crystal; case; method; remark; gain in integrated IR intensity per cell, taken as that of one line of matching height [km/mol]
H-terminated Si(110) (apart from the reaction site); gain peak (mostly the Si-H stretch of SiH bonded to three Si) in the infrared difference spectrum (after less before, reacting groups only, field normal to the surface, 20 cm-1 line width) of the step SiH2Cl2(g) → SiHCl2* + H* (at two bonded surface atoms (bare Si and bare Si)), 1.3 nm² cell; r²SCAN+rVV10; "not checked against measurements; this method's intensities are noisy on Si and Ge, and weak ones by twofold or more; the product may have lower forms"; 14